Q: What does r2SCAN+rVV10 give for a NbSb$_3$O$_7$(01-1) slab (P-1, no. 2)?
A: The surface formation energy is 0.57 J/m^2.